Computed values

H interstitial in amorphous In-Ga-O (In:Ga = 1:1), 180-atom model no. 4, EF = E_CBM, chemical potential from ½H2 | HSE06 (remark: a learned potential made the glass; not checked against measurements; includes a lasting rearrangement of the glass) | defect formation energy at the lowest-energy site (q = -1, OH beside two trapped electrons) -0.61 eV
SiO2(101) (α-cristobalite, single SiOH: 4.9 nm⁻²), N atom (in C4H13N2OSn; bonded to 2 C and Sn; one of 2 alike) of the adsorbed product of the step O-Sn(NMe2)3* + H2O → O-Sn(NMe2)2(OH)* + HNMe2 (earlier: Sn(NMe2)4 binds at O-H and loses NMe2 as HNMe2), surface concentration Γ = 0.61 nm⁻² | r2SCAN on r2SCAN+rVV10 geometries (remark: the product may have lower forms) | Bader charge on N in the ground state -1.25 e | final-state partial charge on N from Bader analysis, including the charge of the core hole -1.16 e | gain in QTAIM electron population of the adsorbate due to the core hole (exaggerates the charge transfer) 0.12 | difference between the highest and lowest initial-state N 1s shifts of like atoms 0.33 eV
the aqueous cleavage of the Si-O bond of Si(OSiH3)F2-OSiH3 (a cluster model of SiO2) by water, 3 further explicit waters, in pure water, associative path | DLPNO-CCSD(T)/CBS//B3LYP-D4 plus ωB97M-V/SMD solvation (remark: this method missed its lab check; the change with temperature is unreliable) | log10(k_Eyring/s⁻¹) per bond at 80 °C in pure water 2.9 | log10(k_Eyring/s⁻¹) per bond at 160 °C in pure water 2.9
Ge–H bond cleavage in GeF3-H by HF2⁻ in aqueous solution, plus 3 explicit H2O, etchant conc. 1 M, proceeding associatively | DLPNO-CCSD(T)/CBS//B3LYP-D4 plus ωB97M-V/SMD solvation (remark: this method missed its lab check; the change with temperature is unreliable; ωB97M-V's barriers for Ge and SiGe are far above those from measured etch rates) | lg(k/s⁻¹) per bond from Eyring theory at 80 °C and c(etchant) = 1 mol/L 2.6
gas-phase ligand exchange Cu(iPr-amd) + Zn(C2H5)2 → Cu(C2H5) + Zn(iPr-amd)(C2H5), iPr-amd: N,N'-diisopropylacetamidinate | PBE0-D3(BJ)//ωB97X-D3(BJ) (remark: not checked against measurements) | enthalpy change of the reaction at 298 K -35.1 kJ mol⁻¹
the fcc Cu(111) / Si-terminated fluorite CoSi2(111) junction, listed from the bottom up, matched at 9:4 surface cells, strained by up to 0.5%, close-packed rows parallel | r²SCAN (remark: an idealized interface) | interlayer separation at the Cu/CoSi2 interface, Cu underneath 1.94 Å | shortest cross-interface Cu-Si distance, bottom Cu to top CoSi2 2.24 Å | shortest cross-interface Cu-Co distance, bottom Cu to top CoSi2 2.57 Å
Cu_4 on β-Si3N4(10-10) (4.5 NH2 nm⁻² and 4.5 NH nm⁻²), unreacted on the surface | rev-vdW-DF2 (remark: the same calculation in r2SCAN+rVV10 missed its lab check; may include a change of the surface itself; an atom lies within the surface) | energy of the heaped or upright form less the flat-lying form 0.14 eV
vacancy–substitutional complex V_S–Co_Mo in a freestanding 2H-MoS2 sheet | HSE06 (remark: may be a broken-symmetry spin state; such sites, shapes and spins missed their lab check) | net magnetic moment from spin at q = +1 0.0 Bohr magnetons
TiCl4 adsorbed on the Cl-precovered Si-terminated C54-TiSi2(111) surface (10.3 Cl/nm²), cell cross-section 1.36 nm^2 | RPBE//rev-vdW-DF2 (remark: the same calculation in rev-vdW-DF2 missed its lab check on clean surfaces; the surface itself rearranges; the layer rearranges into a lower form than its reference; it may split as it lands; may include a further rebuilding of the surface) | adsorption energy, with more negative values meaning stronger binding 0.29 eV
the aqueous reaction HF + Si(OH)3(OSi(OH)2(NHSiH3)) → SiH3(NH2) + Si(OH)3(OSiF(OH)2), undissociated molecules at 1 mol/L in pure water, no explicit solvent | LC-ωPBE-D3(BJ)/SMD//B3LYP-D4 (remark: checked against only a few measurements; the continuum hydrates HF too weakly) | ΔG_rxn at 25 °C -61.9 kJ mol⁻¹
ligand-exchange pathway from MoO2F2 + Si2H6 to MoH(O)2F + SiH3SiH2F in the gas phase | r2SCAN-D4//ωB97X-D3(BJ) (remark: not checked against measurements) | ΔH‡(298 K) relative to separated reactants on the singlet surface 68.5 kJ mol⁻¹
orthorhombic Hf0.5Zr0.5O2 capacitor with W(001) electrodes and 6.0 excess oxygen atoms per nm², Hf atom (bonded to 6 O at 1.95 to 2.74 Å and 1 F at 2.23 Å; bonded to the added F; 3.2 Å into the orthorhombic Hf0.5Zr0.5O2 from the electrode's outer plane that the polarization points away from) at F on O's site (1.9 Å into the orthorhombic Hf0.5Zr0.5O2 from the electrode's outer plane that the polarization points away from) in a stack | r2SCAN ΔSCF (remark: atoms' shifts narrowly missed their lab check; one small model of the interface; the stack has a lower, rebuilt form; the shift's zero is unsure by a few tenths of an eV; the frozen core made Hf's shifts 21% too large in test molecules) | core-level Hf 4f binding-energy shift (relative to the mean line 3 to 5.5 Å from the metal in the orthorhombic Hf0.5Zr0.5O2 without the defect) -0.09 eV
F-terminated m-ZrO2(-111) (18.0 F nm⁻²), reaction Zr(OCH3)* + F* + Si(CH3)3(OCH3)(g) → Zr(OCH3)2* + SiF(CH3)3(g) at a top Zr atom (originally bonded to already come out onto the surface, 6.4 Å from its site, and has 6 F), 1.33 nm² cell of a rebuilt version of the surface | ωB97M-V//r2SCAN+rVV10 (remark: not checked against measurements; includes a rearrangement of the surface; the surface has many rebuilt forms, and lower ones may exist; the surface is metastable, as it has a lower form) | ΔE_uptake of the ligand -0.61 eV
cubic copper in Fm-3m, #225, cleavage along a (111) plane doped with Ta at Cu sites, Γ_Ta = 4.52 nm⁻² (1 per 4 primitive 2D cells), cell charge q = 0, cut between atomic planes spaced by 2.06 Å, post-cleavage state with Ta on the geometry-optimized surface | r²SCAN | workfunction (of the face with Ta) 4.37 eV
hydroxylated monoclinic HfO2(-111), with 2.3 terminal OH and 2.3 bridging OH per nm², surface O atom (bonded to 2 Hf; 0.7 Å below the adsorbate-free surface's top heavy atom) beside the adsorbed product of the step O-H* + (O)2Hf(C5H5)(NMe2)* → (O)3Hf(C5H5)* + HNMe2 (earlier: HfCp(NMe2)3 binds at O-H and loses NMe2 as HNMe2, then the grafted group loses NMe2 as HNMe2 to another O-H), coverage 0.76 per nm² | r2SCAN on r2SCAN+rVV10 geometries (remark: the product may have lower forms) | Bader charge on O in the ground state -1.20 e | final-state partial charge on O from Bader analysis, including the charge of the core hole -0.72 e
substitutional Br on one Si site 3.0 Å below the Si-terminated NiSi2(111) surface | RPBE on rescaled rev-vdW-DF2 geometries (remark: the same calculation in rev-vdW-DF2 missed its lab check on pure metals) | substitution energy of Br for Si (Br referenced to gas-phase HBr minus ½ H2, Si to solid Si) 3.62 eV | solute segregation energy (zero at the corresponding site 4.6 Å deep, negative where this site is more stable) -0.10 eV
Si(100)-(2×1), with one H on each dimer atom, reaction GeCl4 → GeCl3* + Cl*, 1.18 nm² cell, gas at 10 Pa | transition-state theory on r2SCAN+rVV10 (remark: this method missed its lab check on sticking probabilities; with estimated vibrations) | log10(A / s⁻¹) for the reaction from the adsorbed state at 250 °C 12.5 | log10 of the rate constant from the adsorbed state in s⁻¹ at 250 °C -10.1
SiCl3CH2CHCH2 on the Co/Si-terminated (110) surface of CoSi2 | rev-vdW-DF2 (remark: this method missed its lab check) | adsorption energy, with more negative values meaning stronger binding -1.39 eV | formation energy (gas-phase reference states: CH4, SiH4, HCl, H2) -0.96 eV
an isolated pair of neutral He and Ru atoms, lowest electronic state found, relative to the separate atoms | scalar-relativistic MP2 (remark: not checked against measurements; less sure, as one determinant describes the pair poorly) | interaction energy ΔE_int at 0.2 Å 1765.1 eV
gaseous Mo(CO)(NO), name: carbonyl(nitrosyl)molybdenum | B2GP-PLYP-D3(BJ)//ωB97X-D3(BJ) (remark: not checked against measurements; a ground state's spin is unsure; spin-contaminated) | vertical ionization potential 7.40 eV | adiabatic ionization energy 7.19 eV
CH3* on Mo(111) | r2SCAN+rVV10//rev-vdW-DF2 (remark: the same calculation in rev-vdW-DF2 missed its lab check) | adsorption energy, with more negative values meaning stronger binding -2.43 eV | ΔEf [CH4(g)/H2(g) reference] -0.08 eV
bare Ru(0001), reaction PhSH → S* + C6H5* + H* (in which further bonds part too; PhSH = benzenethiol), 1.01 nm² cell | r2SCAN+rVV10 | C–S separation at the saddle point for the bond that breaks 2.09 Å | lower bound for the imaginary normal-mode frequency of the first-order saddle point 292 cm⁻¹
iPr-dad adsorbed on Ni(111), iPr-dad: 1,4-diisopropyl-1,4-diazabutadiene | detailed balance with unit sticking on optB88-vdW//rev-vdW-DF2 (remark: the same calculation in rev-vdW-DF2 missed its lab check on binding energies) | log10(k_des/s⁻¹) at 200 °C -7.9 | log10(k_des/s⁻¹) at 300 °C -3.1 | log10(k_des/s⁻¹) at 400 °C 0.3
bcc Mo(110) / δ-Ni2Si(010) junction, stacking from bottom to top, 9:2 coincidence cell, strain ≤ 2.4%, close-packed rows rotated by 6° from one crystal to the next | r2SCAN + Landauer transport (remark: this method missed its lab check on sharp joins of pure metals; an idealized interface) | specific resistance (resistance × area) 1.84 fΩ m² | average electron reflection coefficient, incident from the bottom Mo 70.3 % | mean reflection probability, electrons incident from upper Ni2Si 52.6 % | Landauer–Büttiker conductance per unit area 0.3343 ×10¹⁵ S/m²
Si–N bond rupture upon HF attack on the silicon nitride model compound SiF3-NH2 in aqueous media, explicit solvation by 3 further H2O, 1 mol dm⁻³ etchant, associative mechanism as an alternative to the lowest route found | r2SCAN-D4/SMD//B3LYP-D4 (remark: this method missed its lab check; a structure keeps a stray imaginary mode; ωB97M-V's Si-N barriers are far below those from measured etch rates) | Gibbs free energy barrier at 25 °C (largest rise from the reactants or any preceding minimum) 67.9 kJ mol⁻¹
w-Al0.75Sc0.25N:B with B at 8.33% of cation sites, uniform switching path through layered-hexagonal, (0001) film, ε_biax = -3%, one quasirandom Al32Sc12B4N48 cell | LDA (remark: the same calculation in r2SCAN+rVV10 missed its lab check; real films switch at far lower fields) | intrinsic coercive field from max. dE/dP along the path, forward switching 31.3 MV/cm | backward-switching intrinsic Ec, from the steepest gradient of the energy–polarization path 32.6 MV/cm
wurtzite-structure AlN containing 12.5 at.% gallium and 12.5 at.% lutetium relative to total cations, fully relaxed Al36Ga6Lu6N48 supercell, one special quasi-random structure | HSE06 (remark: the same calculation in r2SCAN+rVV10 missed its lab check) | electromechanical coupling factor kt² 8.6 %
monoclinic indium gallium zinc oxide in P2/m, #10, O-Al pair (O_{i}–Al_{Ga}), Ga and Zn ordered in rows, charge 0, on the O site with 1 Ga at 1.94 Å and 3 In at 2.21 to 2.23 Å, atom: O with 1 Al at 1.84 Å, 2 Zn at 1.97 Å, 1 Ga at 2.01 Å and 1 O at 2.37 Å, 1.8 Å from the defect | r²SCAN | ground-state Bader charge of O -1.40 e | shift in the QTAIM atomic charge of O from its value in the defect-free crystal -0.10 e
alpha-germanium, diffusion of interstitial Li, path: the lowest for long-range travel, charge +1 | r²SCAN (remark: this method missed its lab check) | lowest eigenvalue of the saddle-point elastic dipole tensor relative to the orientation-averaged ground state (positive for lattice expansion) -0.5 eV | middle principal value of the elastic dipole difference between the transition state and the orientational average of the ground state, positive for expansion 2.2 eV | highest principal value of the activation elastic dipole tensor (saddle point minus orientation-averaged ground state, positive for expansion) 2.2 eV
BH3/TiN(100) adsorption system with a bare substrate, molecular adsorption, coverage 0.86 nm⁻² | r2SCAN+rVV10 | net QTAIM charge of the adsorbate 0.02 e | change in surface work function due to the adsorbate 0.36 eV
H3PO4-induced splitting of Si(OSiH3)(OH)2-OSiH3 (SiO2 model cluster) at its Si–O bond with H3O⁺ as co-reactant under aqueous conditions, 3 additional explicit water molecules, 1 M preassociated etchant, associative pathway | ωB97M-V/SMD//B3LYP-D4 (remark: this method missed its lab check) | in vacuo electronic energy contribution to the free energy of activation at 25 °C -11.6 kJ mol⁻¹ | continuum solvation contribution to the Gibbs energy of activation at 25 °C 0.1 kJ mol⁻¹ | zero-point correction to the Gibbs free energy barrier at 25 °C 9.8 kJ mol⁻¹ | thermal enthalpy term in the activation free energy at 25 °C -6.6 kJ mol⁻¹ | contribution of the entropy of activation to ΔG‡ at 25 °C (−TΔS‡) 73.4 kJ mol⁻¹
gas-phase dissociative electron attachment e⁻ + GeMe3(iPr) → GeMe3 + iPr⁻ | PBE0-D3(BJ)//ωB97X-D3(BJ) (remark: not checked against measurements) | minimum energy thermochemically required for the reaction at 0 K 3.40 eV